Simulation summary

compound, system, functional, remark, result
reaction Ni(acac)2* → Ni(acac)* + acac* on Al/Ni-terminated NiAl(110) precovered with 12.2 Al per nm², "1.64 nm² cell, acac: acetylacetonate", rev-vdW-DF2, "the barrier may be far too high, as the path may not begin at the reactant's lowest pose; the saddle has no imaginary mode on a rigid slab; the saddle is mainly another motion than the bond's breaking", Ni-O distance in the transition state (breaking bond) 2.01 Å; net Bader charge on the adsorbate in the transition state -3.00 e; zero-point correction to the forward barrier 0.01 eV
the reaction Ni(CH3C(O)CHC(CH2)O)(acac)* → Ni(acac)* + CH3C(O)CHC(CH2)O* on Ni/Si-terminated NiSi(111), acac: acetylacetonate, rev-vdW-DF2, "the surface itself rearranges; close to its periodic image, so may depend on the cell's size; the barrier may be too low, as DFT didn't follow the whole path", Ni-O distance in the transition state (breaking bond) 2.76 Å; magnitude of the transition state's imaginary frequency (rigid slab) 19 cm-1; net Bader charge on the adsorbate in the transition state -3.70 e; zero-point correction to the forward barrier 0.00 eV
the reaction Ni(CO)2* → Ni(CO)* + CO* on Ni(111), -, rev-vdW-DF2, -, Ni-O distance in the transition state (breaking bond) 3.23 Å; magnitude of the transition state's imaginary frequency (rigid slab) 39 cm-1; net Bader charge on the adsorbate in the transition state -0.60 e; zero-point correction to the forward barrier 0.00 eV
reaction Ni(CH3N(CH3)CH2C(CH3)O)(dmap)* → Ni(dmap)* + CH3N(CH3)CH2C(CH3)O* on Ni-terminated δ-Ni2Si(100) (axes b < a < c), dmap: 1-dimethylamino-2-propoxide, rev-vdW-DF2, "the surface itself rearranges; the barrier may be too low, as DFT didn't follow the whole path; the barrier may be far too high, as the path may not begin at the reactant's lowest pose", Ni-O distance in the transition state (breaking bond) 2.79 Å; magnitude of the transition state's imaginary frequency (rigid slab) 64 cm-1; net Bader charge on the adsorbate in the transition state -0.77 e; zero-point correction to the forward barrier -0.05 eV